InGaNAs in No. 31 by r2SCAN+SOC -> atomic volume 18.7 Å³ per atom
CdY2O4 in Cmcm by MACE-MPA-0 (machine-learned potential) (remark: without LO-TO splitting) -> ω$_{max}$(Γ) 525 cm⁻¹
Pb$_{2}$Ge$_{3}$C in No. 44 by MS-PBEl -> E$_{f}$ 0.50 eV per atom
CdAlBiSe (cadmium aluminum bismuth selenide) in No. 160 by PBEsol -> polycrystalline shear modulus in the Voigt-Reuss-Hill approximation 18.92 GPa, Hill-averaged Young's modulus 49.93 GPa, C$_{11}$ 75.21 GPa, C$_{12}$ 33.15 GPa, C$_{13}$ 28.28 GPa, C$_{33}$ 84.45 GPa
chalcopyrite copper aluminum telluride, -2.4% isotropic strain within the (001) plane by PBEsol -> atomic volume 26.3 Å³ per atom
Sc$_{2}$Te (scandium telluride) in No. 139, -3% isotropic strain within the (001) plane by HISS -> atomic volume 21.5 Å³ per atom
RhCu$_{2}$ intermetallic in No. 164 by r2SCAN -> frequency of the lowest Γ-point optical mode (negative values denote imaginary frequencies) 98.73 cm⁻¹, ρ$_{ph}$(300 K) in the ab plane 10.83 μΩ-cm, phonon-limited resistivity along the c axis at 300 K 8.297 μΩ-cm, electron-phonon coupling strength λ 0.308, mean free path of electrons at 300 K 8.751 nm
Cd2ZnO3 in Cc, at 2.5 GPa by HSE06 -> calculated E$_{g}$ (direct) 1.282 eV